First-principles data

Sn3Ni4MgY2 (space group P-4m2) | DFT-r2SCAN | DOS at the Fermi level (SOC included): 0.63 per eV per atom
Ba6IrAg3 (space group P21/c) | DFT-r2SCAN | DOS at the Fermi level (SOC included): 0.61 per eV per atom
AgIn4Ga (space group I4/mcm) | DFT-r2SCAN | average Bader volume per Ag atom: 22.1 Å³ | average Bader volume per In atom: 24.8 Å³ | average Bader volume per Ga atom: 19.7 Å³
LaBiO3 (space group C2/c) | DFT-r2SCAN | Eg (r2SCAN, no SOC): 3.56 eV
ordered Rb1.5K0.5MoO4 (space group P-3m1) | DFT-r2SCAN | NN Mo–O separation: 1.75 Å | NN K–O separation: 2.64 Å | NN Rb–O separation: 2.68 Å
Mn2TlKBr6 (space group C2/c) | r²SCAN+U+rVV10 | NN Mn–Br separation: 2.47 Å | NN Tl–Br separation: 3.21 Å | NN K–Br separation: 3.28 Å
AuSr4 (space group Pm-3m) | DFT-r2SCAN | Sr 4d partial density of states at the Fermi level per eV per Sr atom: 0.64 | Au 5d partial density of states at the Fermi level per eV per Au atom: 0.028
Rb2PO3 (space group C2/m) | DFT-r2SCAN | E_above_hull: 39 meV/atom | cohesive energy of the solid: 4.50 eV per atom | mass density: 3.45 g/cm3
Ga3ZnSr (space group I4mm) | DFT-r2SCAN | Sr 4d partial density of states at the Fermi level per eV per Sr atom: 0.28 | Zn 3d partial density of states at the Fermi level per eV per Zn atom: 0.012 | Ga 4s partial density of states at the Fermi level per eV per Ga atom: 0.050 | Ga 4p partial density of states at the Fermi level per eV per Ga atom: 0.31
Al3Cu2Ni (space group P4/mmm) | DFT-r2SCAN (remark: metallic, and in good metals electrons carry most of the heat) | electronic heat conductivity λe at 300 K by the Wiedemann–Franz–Lorenz law: 100 W/m-K | B/G: 2.26 | P-wave velocity VP: 6.36 km/s | transverse elastic wave velocity vt: 3.35 km/s | average sound velocity: 3.75 km/s | Debye temperature (ΘD): 481 K | κL,min: 1.4 W/m-K
CsUSe3 (space group Pm-3m) | r²SCAN+rVV10 | mean atomic volume: 32.4 Å3/atom
Ni2AcLaSb2 (space group P-3m1) | DFT-HSE06 | calculated VBM–CBM gap: 0.00 eV
EuRbFr2Cl6 (space group R-3m) | r²SCAN+rVV10 | NN Eu–Cl separation: 2.67 Å | NN Rb–Cl separation: 3.10 Å | NN Fr–Cl separation: 3.70 Å
C15H10N4 (space group P-1) | r²SCAN+rVV10 shifted to the HSE06 gap | refractive index in the long-wavelength limit: 2.42 | high-frequency dielectric constant: 5.84 | birefringence in the long-wavelength limit: 1.871 | birefringence (λ = 589 nm): 1.930 | optical absorption edge at 1 μm⁻¹ (direct transitions only): 1.46 eV | calculated absorption edge offset above Eg: 0.06 eV
Ti3C2N (space group Immm) | DFT-r2SCAN (remark: metallic, and in good metals electrons carry most of the heat) | electronic heat conductivity λe at 300 K by the Wiedemann–Franz–Lorenz law: 55 W/m-K | B/G: 1.29 | P-wave velocity VP: 10.5 km/s | transverse elastic wave velocity vt: 6.49 km/s | average sound velocity: 7.16 km/s | Debye temperature (ΘD): 993 K | κL,min: 2.8 W/m-K
Ga2RuMg6 (space group P-62m) | DFT-r2SCAN | ε2^inter(0.5 eV): 83 | ε2^inter(0.75 eV): 74 | ε2^inter(1 eV): 64 | ε2^inter(1.25 eV): 34 | ε2^inter(1.5 eV): 33 | ε2^inter(2 eV): 24
GaZnMg5 (space group P4/mmm) | DFT-r2SCAN | ε2^inter(3 eV): 7.1 | ε2^inter(5 eV): 1.2
Sn5Ni5Ta4 (space group I-4) | r²SCAN shifted to the HSE06 gap | refractive index in the long-wavelength limit: 4.75 | high-frequency dielectric constant: 22.5 | real part of the complex refractive index at 589 nm: 4.96 | birefringence in the long-wavelength limit: 0.008 | birefringence (λ = 589 nm): 0.587 | optical absorption edge at 1 μm⁻¹ (direct transitions only): 1.02 eV
GaCuY (space group P-6m2) | DFT-r2SCAN | unscreened plasma energy of the conduction electrons: 4.91 eV | smallest principal value of unscreened ħω_p: 3.88 eV | lowest volume plasmon energy Ep: 13.62 eV | quasi-static Q_LSPR (−ε1/ε2) at 633 nm: 0.44 | total solar absorptance of an opaque surface: 41 % | luminous transmittance of a 10 nm thick film: 39 %
BiSnZnSb (space group R3m), recoil-free γ-ray resonance absorption by antimony-121 | r²SCAN+rVV10 | δIS (Sb, rel. to InSb): -0.92 mm/s | eQV_zz(Sb): 6.52 mm/s | electric field gradient (EFG) Vzz at antimony nuclei: -14.9 ×10²¹ V/m² | (Vxx − Vyy)/Vzz at the Sb site: 0.00
PtPdAgF6 (space group P4_2nm) | DFT-r2SCAN | valence-band effective DOS at 300 K: 3.4e+20 cm^-3 | splitting between the top valence band and the next same-spin band: 0.00 eV | ΔE to VB top of opposite spin: 0.98 eV
Zn5Rh (space group Cmmm) | DFT-r2SCAN | lightness (L*): 77 | CIELAB red-green coordinate a*: 2 | CIELAB yellow-blue coordinate b*: 0.00 | chroma (C*ab): 2
C9H20N2O4 (space group P2_1) | r²SCAN+rVV10 | NN H–N separation: 1.04 Å | NN C–H separation: 1.09 Å | NN C–O separation: 1.25 Å
CoYLa2 (space group Pnma) | DFT-r2SCAN | NN Y–Co separation: 2.78 Å | NN La–Co separation: 2.85 Å
VMgSiO5 (space group P1) | r²SCAN+U shifted to the HSE06 gap | refractive index in the long-wavelength limit: 1.93 | high-frequency dielectric constant: 3.72 | real part of the complex refractive index at 589 nm: 1.98 | birefringence in the long-wavelength limit: 0.175 | birefringence (λ = 589 nm): 0.201 | constringence: 25
CeCs2Cl6 (space group Fm-3m) | DFT-HSE06 | calculated VBM–CBM gap: 3.35 eV
Ba4SrPu3O12 (space group Im-3m) | DFT-HSE06 | calculated VBM–CBM gap: 1.28 eV
ordered W0.5Mo0.5Si2 (space group C2/m) | DFT-r2SCAN | elastic modulus c44: 211 GPa | elastic modulus c55: 209 GPa | elastic modulus c66: 216 GPa | elastic modulus c15: 13.7 GPa | elastic modulus c25: -7.3 GPa | elastic modulus c35: 29.7 GPa
PdI2Br (space group Pmmn) | r²SCAN+rVV10 | C_abs/V of a small sphere in water (400–700 nm): 43 μm²/μm³ | C_abs/V of a small sphere in water (700–1350 nm): 7.6 μm²/μm³
Pt3Ru3Ta2 (space group Pmmm) | DFT-r2SCAN | Ta 5d partial density of states at the Fermi level per eV per Ta atom: 0.18 | Ru 4d partial density of states at the Fermi level per eV per Ru atom: 0.61 | Pt 5d partial density of states at the Fermi level per eV per Pt atom: 0.25
InAg2NaF6 (space group P2_1/c) | DFT-r2SCAN | mean atomic volume: 14.1 Å3/atom
Cs3AgSe (space group P21/m) | r²SCAN+rVV10 | formation enthalpy: -0.74 eV per atom